First-principles data

crystal	space group	system	functional	remark	result
LaPd2Si2	I4/mmm	-	PBE	-	density of states within about 0.2 eV of the Fermi energy 0.520 states/eV per atom
VTaTi2Si4	Pmmm	uniaxially strained by +2.4% along [100]	rSCAN	-	density of states within about 0.2 eV of the Fermi energy 0.549 states/eV per atom
RhTe2	P-3m1	with the lattice vectors of CoTe2	r2SCAN+rVV10	-	density of states within about 0.2 eV of the Fermi energy 0.468 states/eV per atom; average band velocity magnitude at E_F 7.299 10⁵ m/s
NiCoRu	P21/m	biaxially strained by +1.5% in the (100) plane	SCAN	-	density of states within about 0.2 eV of the Fermi energy 1.028 states/eV per atom; spin polarization around the Fermi energy -12.34 %; maximum spin magnetic moment on a single atom 1.795 μB
WHfO4	Cmmm	biaxially strained by -1.5% in the (001) plane	BLYP	-	density of states within about 0.2 eV of the Fermi energy 0.828 states/eV per atom; strain energy E_s 5.733 meV/atom; average in-plane stress (tensile positive) -4.703 GPa
MoWN2	P3m1	under biaxial strain of -4.5% in the (0001) plane, other dimensions fixed	PBEsol	-	density of states within about 0.2 eV of the Fermi energy 0.565 states/eV per atom; strain energy E_s 97.99 meV/atom; average in-plane stress (tensile positive) -33.30 GPa
Pd2SiGe	P21	uniaxially strained by -3% along [010]	r2SCAN	doubtful: it relaxed to a cell whose proportions differ from the given one's by over 8%	density of states within about 0.2 eV of the Fermi energy 0.264 states/eV per atom; strain energy E_s 7.729 meV/atom; tension-positive uniaxial stress -4.975 GPa
Al2Ti4CN	P-3m1	biaxially strained by +2.25% in the (0001) plane	SCAN	-	density of states within about 0.2 eV of the Fermi energy 0.402 states/eV per atom